With PBE+D3(BJ), we obtain for trigonal elemental selenium in P3121 a unit-cell edge length a of 4.058 Å and a c-axis lattice parameter of 5.132 Å. Experimentally, it has a = 4.364, c = 4.959 Å (trigonal A8, 298 K).